DFT results

r2SCAN run on In5Ti2 (P4/mbm), In-site vanadium (site 2 of 2), 1/20 substitution finished: density of states N(E) averaged over approximately EF ± 0.4 eV = 0.635 states/eV per atom, spin polarisation near the Fermi level = 1.03 %, net spin magnetization integrated over the cell = 2.874 μ_B, largest on-site spin moment = 2.430 μ_B
r²SCAN+SOC run on Sn5InNi3 (P6/mmm), N_i[0], 27 atoms per supercell finished: density of states N(E) averaged over approximately EF ± 0.4 eV = 0.506 states/eV per atom
r2SCAN run on Al12Sr (I4/mmm), V_Al[0] (site 3 of 3), 52 atoms per supercell finished: density of states N(E) averaged over approximately EF ± 0.4 eV = 0.393 states/eV per atom
HSEsol run on Mo3Nb2N5 (P-6m2) finished: density of states N(E) averaged over approximately EF ± 0.4 eV = 0.352 states/eV per atom
PBEsol run on Pd2MgCaSi2 (P-3m1), Au_Pd, 1/18 substitution finished: density of states N(E) averaged over approximately EF ± 0.4 eV = 0.417 states/eV per atom
HSE06 run on Ir4Zr3HfCa2 (C222) finished: density of states N(E) averaged over approximately EF ± 0.4 eV = 0.516 states/eV per atom
r2SCAN run on NbTaC2 (P-3m1), O_C (next to 4 Nb and 1 Ta), 6.25% O substitution (remark: doubtful: differences from other cells or methods may come from unequal k-meshes, smearings or other settings) finished: density of states N(E) averaged over approximately EF ± 0.4 eV = 0.407 states/eV per atom
HISS run on NiB (Cmcm), Se_B, 1/12 substitution finished: density of states N(E) averaged over approximately EF ± 0.4 eV = 0.228 states/eV per atom
LDA run on HfZrNb2S8 (C2/m), P substituting for S (site 1 of 4), 1 in 16 finished: density of states N(E) averaged over approximately EF ± 0.4 eV = 0.365 states/eV per atom
HSE06 run on In5Co (I4/mcm), (100) face, 3.5 Å thick film (remark: doubtful) finished: density of states N(E) averaged over approximately EF ± 0.4 eV = 0.361 states/eV per atom
r²SCAN-L run on Mo2Hf2C3Si (P3m1), Fe_Mo (site 3 of 4), 25% Fe substitution finished: density of states N(E) averaged over approximately EF ± 0.4 eV = 0.405 states/eV per atom
WC run on Ta2Pt9Al (P4/mmm), neutral Ta vacancy, 24-atom cell finished: density of states N(E) averaged over approximately EF ± 0.4 eV = 0.465 states/eV per atom